{"formula": "V_O defect in the interface region of a-SiO2 on a-InGaZnO4, interface model 2", "case": "0.5 Å into the amorphous InGaZnO4 from interface 1, at a site bonded to 1 In + 1 Si + 1 Zn", "xc": "HISS", "remark": "one site in one model; the glass itself may hold the carrier; includes a wider rearrangement of the stack; not converged with the cell's size; a lower structure may be missing; the same calculation in HSE06 missed its lab check", "transition level above valence band of amorphous InGaZnO4 (+2/0) [eV]": 3.41}